With r²SCAN, we obtain for RbAsO2 (Pbcm) an effective mass of electrons along the crystallographic c axis of 1.8 m0 and an effective mass of electrons along the crystallographic b axis of 1.9 m0. With HSE06, we obtain for Mo4GaSe4S4 (F-43m, no. 216) a calculated direct gap Eg^dir of 0.99 eV.